Simulation summary

L12 Ga3Sc (Pm-3m) by MACE-MPA-0 (machine-learned potential) => minimum optical phonon frequency ω_min at the Γ point (imaginary modes negative) 113.7 cm-1
MgCu2SiO4 (P-3m1) by SevenNet-0 (machine-learned potential) => minimum optical phonon frequency ω_min at the Γ point (imaginary modes negative) -62.05 cm-1
Y2ZnP2Br2 (R3m) by PET-OMat-S (machine-learned potential) => minimum optical phonon frequency ω_min at the Γ point (imaginary modes negative) 31.67 cm-1
Ge3Si5 (P3m1) by GFN1-xTB (tight binding) => minimum optical phonon frequency ω_min at the Γ point (imaginary modes negative) 53.67 cm-1
ZnSn2O3, 2D form, +4% biaxial strain in its plane by DFT-r2SCAN (remark: doubtful: it relaxed to a cell whose proportions differ from the given one's by over 8%) => minimum optical phonon frequency ω_min at the Γ point (imaginary modes negative) 42.15 cm-1
InY2N3 (I4/mmm) by PET-OMAD-S (machine-learned potential) => minimum optical phonon frequency ω_min at the Γ point (imaginary modes negative) 109.7 cm-1
Ru4TaTi (F-43m) by MACE-MPA-0 (machine-learned potential) => minimum optical phonon frequency ω_min at the Γ point (imaginary modes negative) -68.32 cm-1
AlSc5N6 (P-6m2) by r2SCAN+rVV10 => minimum optical phonon frequency ω_min at the Γ point (imaginary modes negative) 141.2 cm-1
AlGaIn2Se6 (P-6m2) by DFT-PBEsol => minimum optical phonon frequency ω_min at the Γ point (imaginary modes negative) -117.5 cm-1
CsCl-type RuTi, +2.4% uniaxial strain along [110], other dimensions held by DFT-PBE => minimum optical phonon frequency ω_min at the Γ point (imaginary modes negative) 200.8 cm-1
delta′-NbN (P63/mmc), +2% uniaxial strain along [0001] by MACE-MPA-0 (machine-learned potential) => minimum optical phonon frequency ω_min at the Γ point (imaginary modes negative) 180.4 cm-1
NbTaCN (P3m1) by PET-OMAD-S (machine-learned potential) => minimum optical phonon frequency ω_min at the Γ point (imaginary modes negative) 103.0 cm-1
In2PSb (R3m), on the lattice of In2PAs by SevenNet-l3i5 (machine-learned potential) => minimum optical phonon frequency ω_min at the Γ point (imaginary modes negative) 32.89 cm-1
Ge2P2Te, 2D form, -1.2% biaxial strain in its plane by MACE-MPA-0 (machine-learned potential) => minimum optical phonon frequency ω_min at the Γ point (imaginary modes negative) 20.70 cm-1
Al2InScN4 (I-4) by DFT (LDA) => minimum optical phonon frequency ω_min at the Γ point (imaginary modes negative) 188.1 cm-1
Pt4MoZrSi6 (Pm) by PET-OMat-S (machine-learned potential) => minimum optical phonon frequency ω_min at the Γ point (imaginary modes negative) 33.11 cm-1
D022 Al3Ta (I4/mmm) by PET-OMat-S (machine-learned potential) => minimum optical phonon frequency ω_min at the Γ point (imaginary modes negative) 165.9 cm-1
NbP (I41md), -1% uniaxial strain along [110] by PET-OMAD-S (machine-learned potential) => minimum optical phonon frequency ω_min at the Γ point (imaginary modes negative) 171.1 cm-1
GaIn3Se3S (P3m1), -0.8% biaxial strain in the (0001) plane by PBE+D3(BJ) => minimum optical phonon frequency ω_min at the Γ point (imaginary modes negative) 21.16 cm-1
TaZrGe2Si2 (C2) by SevenNet-0 (machine-learned potential) => minimum optical phonon frequency ω_min at the Γ point (imaginary modes negative) 83.01 cm-1
Pb2Nb3Ta3 (R32) by PET-OMAD-S (machine-learned potential) => minimum optical phonon frequency ω_min at the Γ point (imaginary modes negative) 58.05 cm-1
HgNa2O2 (I4/mmm), +2.4% shear strain between [100] and [001] by DFT (LDA) (remark: doubtful) => minimum optical phonon frequency ω_min at the Γ point (imaginary modes negative) 103.7 cm-1
TaZrSi4 (P2) by MACE-MPA-0 (machine-learned potential) => minimum optical phonon frequency ω_min at the Γ point (imaginary modes negative) 110.3 cm-1
SnMgLi (P6_3/mmc) by PET-OMAD-S (machine-learned potential) => minimum optical phonon frequency ω_min at the Γ point (imaginary modes negative) 29.69 cm-1